First-principles data

baddeleyite-type hafnia, Sn_Hf-Sn_Hf pair by hybrid DFT (HSE06) -> pairing energy (> 0 is attractive) for Fermi level at the host's own trapped hole's level 0.02 eV, pairing energy (> 0 is attractive) for Fermi energy at mid-gap 0.04 eV, pairing energy (> 0 is attractive) for neutral defects 0.04 eV
α-aluminum oxide, Hᵢ-C_Al pair by PBE0 (remark: the host may rearrange around C_Al–H_i(-3); the host may rearrange around C_Al(-2)) -> pairing energy (> 0 is attractive) for C_Al′′ + Hᵢ′ ⇌ (C_Al–Hᵢ)′′′ 3.42 eV